First-principles data

Calculations on Y2Au3Ga6 [P-62m] with r2SCAN yield a mean interband ε2 from 800 to 2500 nm of 37.